Simulation summary

Ba$_2$CaMgSi$_2$ (#26) by DFT-r2SCAN -> V/N 30.5 A^3/atom
YZn2MoO6 (P42/n) by DFT-r2SCAN -> enthalpy of formation -2.32 eV per atom
Ni$_2$Fe$_3$GaO$_8$ (#160) by r²SCAN+U -> magnetic moment per atom 1.07 μB/atom
MgTcCN (#160) by DFT-HSE06 -> calculated min. direct gap 2.36 eV
BiNbReO$_6$ (#4) by DFT-HSE06 -> calculated min. direct gap 2.32 eV, crystal density 7.96 g cm⁻³, signed distance to the hull of all other phases (positive above) 92 meV/atom
V$_6$Mo$_{13}$N$_{20}$ (#162) by DFT-r2SCAN -> enthalpy of formation -0.79 eV per atom
CaMgFeTe$_3$ (#11) by DFT-r2SCAN -> enthalpy of formation -0.95 eV per atom
Co$_2$CuAl$_3$ (#123) by DFT-r2SCAN -> maximum local magnetic moment 0.71 μ_B, magnetisation μ$_{0M}$ 0.00 T, unsigned degree of spin polarisation at E$_F$ 0.00 %, ferromagnetic stabilization energy relative to the lowest competing magnetic order -6 meV per magnetic atom
LiSr$_4$CuNi$_2$N$_4$ (#65), without spin polarization by DFT-r2SCAN -> crystal density 4.78 g cm⁻³, density of states at the Fermi level 1.054 per eV per atom
Ti2CrMn2C2 (I4/mmm), double counting: fixed, bands: r2scan, kelvin: 600 by r²SCAN+DMFT at 600 K with a fixed double counting, paramagnetic -> PM-state E$_{gap}$ (DMFT) 0.0 eV, largest instantaneous local magnetic moment along one axis from DMFT 2.24 μ_B
AgHf$_2$Se$_4$ (#227) by r²SCAN+rVV10 -> crystal density 7.61 g cm⁻³, signed distance to the hull of all other phases (positive above) 142 meV/atom, atomisation energy per atom 5.09 eV per atom, density of states at the Fermi level 0.50 per eV per atom
BaV$_6$O$_{16}$ (#2) by r²SCAN+U -> bulk modulus B 43 GPa